Within r2SCAN meta-GGA, ScBeSi [I41md] is found to have a net moment of 0.00 μB per atom.
Ra3Ga2O5Br2 [I4/mmm] was studied in r²SCAN+rVV10, where its volume equals 19.0 Å³ per atom.
MgTe incorporating 10% CdTe and 10^20 phosphorus atoms per cm³, grown at 1000 °C with anion share 0.5 under a hydrogen pressure of 10^0 bar and subsequently heat-treated at 400 °C was studied in our DFT code (r²SCAN) (remark: in holes, at the solubility limit), where its log10 of the doping limit per cm³ equals 17.55.
Ba2PdF6 [Cmce] was studied in r²SCAN+rVV10, where its density equals 5.10 g/cm³, its energy above competing phases equals -2 meV/atom and its cohesive energy equals 4.88 eV/atom.
Within the study of a defect (r²SCAN, against HSE06's band edges, with one trapped carrier's self-interaction removed), F_O in Li2Al2Si3O10 [P-1] is found to have a defect's formation energy in mid-gap, under the growth that favours it of -0.02 eV.
GaSb–AlSb mixed crystal with 35% AlSb and Si impurities at a density of 10^19.38 cm⁻³ (growth conditions: 700 °C, anion share 0) was studied in VASP (PBEsol with hybrid band edges), where its log10 of the holes per cm³ equals 19.37, its log10 of the solubility per cm³ equals 19.58 and its supersaturation equals -0.0783 eV.
LiCu2I3 [Imm2] was studied in HSE06 hybrid DFT, where its calculated band gap equals 3.31 eV.
Tl2SnO3 [Cmcm] was studied in r2SCAN meta-GGA, where its bulk modulus equals 24 GPa.